| crystal | system | functional | remark | desorption energy of the etch product [eV] |
|---|---|---|---|---|
| fluorinated beta-Ga2O3(010), 11.6 F/nm² | reaction GaCl2* + F* → Ga vacancy + GaFCl2(g) at a top Ga atom (originally bonded to 3 F and 2 O), A = 1.37 nm² per surface cell | RPBE//r²SCAN+rVV10 | not checked against measurements; a state may be metastable; the surface is metastable, as it has a lower form | 1.58 |
| chlorine-terminated m-HfO2(-111) with a Cl surface density of 9.2 nm⁻² | reaction HfI2* + 2 Cl* → Hf vacancy + HfCl2I2(g) at a top Hf atom (originally bonded to 4 O and 3 Cl), A = 1.31 nm² per surface cell | RPBE//r²SCAN+rVV10 | not checked against measurements; includes the strain of a crowded layer; may include a rearrangement of the surface | -0.76 |
| fluorinated monoclinic ZrO2(-111) surface at a F coverage of 18.0 nm⁻² | reaction ZrH4* → Zr vacancy + ZrH4(g) at a top Zr atom (originally bonded to already come out onto the surface, 6.4 Å from its site, and has 6 F), for a reconstructed variant of the surface, lateral cell area 1.33 nm² | ωB97M-V//r²SCAN+rVV10 | not checked against measurements; includes a rearrangement of the surface; the surface has many rebuilt forms, and lower ones may exist; the surface is metastable, as it has a lower form | 4.10 |
| (100)-oriented β-ZrF4 surface | reaction ZrCl4* → Zr vacancy + ZrCl4(g) at a top Zr atom (originally bonded to 6 F), A = 1.54 nm² per surface cell | HSE06-D3(BJ)//r²SCAN+rVV10 | not checked against measurements; a state may be metastable | 2.06 |
| (-111)-oriented β-ZrF4 surface | reaction Zr(C2H5)2* + 2 F* → Zr vacancy + ZrF2(C2H5)2(g) at a top Zr atom (originally bonded to 6 F), A = 1.80 nm² per surface cell | r²SCAN+rVV10 | not checked against measurements | 2.36 |
| α-AlF3(01-12) plus one AlF3 unit | reaction Al(CH3)2* + F* → AlF(CH3)2(g) at the added Al atom (originally bonded to 5 F), A = 1.92 nm² per surface cell | RPBE//r²SCAN+rVV10 | not checked against measurements | 1.65 |
| MgCl2(10-14) facet | reaction Mg(en)* + 2 Cl* → Mg vacancy + MgCl2(en)(g) (en = ethylenediamine) at a top Mg atom (originally bonded to 5 Cl), A = 1.56 nm² per surface cell | RPBE//r²SCAN+rVV10 | not checked against measurements | 1.21 |
| adsorbate-free α-Al2O3(0001) | reaction Al(dmae)3* + 3 H* (on O) → Al vacancy holding 3 H + Al(dmae)3(g) (dmae = 2-dimethylaminoethoxide) at a top Al atom (originally bonded to 3 O), A = 1.37 nm² per surface cell | HSE06-D3(BJ)//r²SCAN+rVV10 | not checked against measurements; a state may be metastable; crowded by its periodic images | 6.86 |
| LaCl3(10-10) facet | reaction LaH3* → La vacancy + LaH3(g) at a top La atom (originally bonded to 8 Cl), A = 1.96 nm² per surface cell | HSE06-D3(BJ)//r²SCAN+rVV10 | not checked against measurements | 5.59 |
| NiCl2(10-14) | reaction Ni(OiPr)2* → Ni vacancy + Ni(OiPr)2(g) at a top Ni atom (originally bonded to 5 Cl), 1.44 nm² cell | HSE06-D3(BJ)//r²SCAN+rVV10 | not checked against measurements | 3.35 |
| HfF4(100) | reaction Hf(CH3)* + 3 F* → Hf vacancy + HfF3(CH3)(g) at a top Hf atom (originally bonded to 6 F), 1.52 nm² cell | rev-vdW-DF2//r²SCAN+rVV10 | not checked against measurements | 2.59 |
| LiF(100) facet | reaction Li(HCOO)* → Li vacancy + Li(HCOO)(g) at a top Li atom (originally bonded to 5 F), A = 1.18 nm² per surface cell | r²SCAN+rVV10 | not checked against measurements | 3.15 |